First-principles data

β-Ga2O3 (C2/m), C on O's site next to interstitial H, on the O site with 3 Ga neighbours at a mean 1.91 Å, net spin 0 μB at charge +1 and 1 μB at charge 0, in a metastable form at charge +1 by r2SCAN (remark: a lower electronic state was found; one charge is never the lowest (negative U); one vibration describes it poorly; the host also self-traps holes; such barriers missed their lab check, and real ones can be far lower) -> hole capture barrier Eb (classical, CCD, initial charge state q = 0) 0.10 eV
c-silicon, Zn on a lattice site neighboring Zn on a lattice site, net spin 2 μB at charge 0 and 1 μB at charge -1 by r2SCAN (remark: the spin is unsure; a lower electronic state was found; from an extrapolated curve; such barriers missed their lab check, and real ones can be far lower) -> hole capture barrier Eb (classical, CCD, initial charge state q = -1) 0.17 eV
baddeleyite-type hafnium oxide, O vacancy neighboring a N-on-O substitution, on the O site with 3 Hf neighbours at a mean 2.08 Å and the O site with 3 Hf neighbours at a mean 2.08 Å, net spin 1 μB at charge +2 and 0 μB at charge +1, in a metastable form at charge +1 by DD-r²SCAN (remark: one charge is never the lowest (negative U); such barriers missed their lab check, and real ones can be far lower) -> classical barrier for electron capture at charge state +2 (configuration-coordinate diagram) 1.91 eV, Marcus barrier for conduction-band electron capture by the +2 charge state 1.72 eV
InGaZnO4 (IGZO) (#10), In vacancy neighboring a Mg-on-Zn substitution, with its cations ordered, on the In site with 6 O neighbours at a mean 2.19 Å, net spin 1 μB at charge -2 and 0 μB at charge -3 by DD-r²SCAN (remark: the same atoms are lower as another defect; the pair isn't bound at some charges; from an extrapolated curve; such barriers missed their lab check, and real ones can be far lower) -> hole capture barrier Eb (classical, CCD, initial charge state q = -3) 0.22 eV
4H-silicon carbide, F-on-C substitution neighboring a C antisite on the Si site, on the hexagonal site of Si and the quasi-cubic site of C, and after taking an electron on the hexagonal site of C and the hexagonal site of Si, net spin 1 μB at charge -2 and 0 μB at charge -3, in a metastable form at charge -3 by HSE06 (remark: one charge is never the lowest (negative U); such barriers missed their lab check, and real ones can be far lower) -> classical barrier for electron capture at charge state -2 (configuration-coordinate diagram) 0.10 eV, Marcus barrier for conduction-band electron capture by the -2 charge state 0.09 eV
HfZrO4 (HZO) (#7), S-on-O substitution, on the O site with 2 Hf + 2 Zr neighbours at a mean 2.19 Å, net spin 0 μB at charge +4 and 1 μB at charge +3, in a metastable form at charge +3 by r2SCAN (remark: it has rearranged away from the named sites; one charge is never the lowest (negative U); the carrier changes its orbital on the way; one vibration describes it poorly; the host also self-traps holes; such barriers missed their lab check, and real ones can be far lower) -> hole capture barrier Eb (classical, CCD, initial charge state q = +3) 0.04 eV, nonradiative hole capture barrier in the Marcus approximation, charge state +3 before capture 0.01 eV
wurtzite AlN (P63mc), Tc on Al's site, net spin 2 μB at charge +2 and 1 μB at charge +1 by HISS (remark: such barriers missed their lab check, and real ones can be far lower) -> hole capture barrier Eb (classical, CCD, initial charge state q = +1) 0.72 eV, nonradiative hole capture barrier in the Marcus approximation, charge state +1 before capture 0.62 eV
sapphire (alumina), O vacancy neighboring a F-on-O substitution, net spin 0 μB at charge +1 and 1 μB at charge 0, in a metastable form at charge +1 by r2SCAN (remark: from an extrapolated curve; such barriers missed their lab check, and real ones can be far lower) -> classical barrier for electron capture at charge state +1 (configuration-coordinate diagram) 0.03 eV, Marcus barrier for conduction-band electron capture by the +1 charge state 0.02 eV
anatase titanium dioxide, N-on-O substitution, net spin 1 μB at charge +2 and 0 μB at charge +1, in a metastable form at charge +1 by HISS (remark: one charge is never the lowest (negative U); it has rearranged away from the named sites; a lower electronic state was found; one vibration describes it poorly; such barriers missed their lab check, and real ones can be far lower) -> classical barrier for electron capture at charge state +2 (configuration-coordinate diagram) 0.06 eV, Marcus barrier for conduction-band electron capture by the +2 charge state 0.04 eV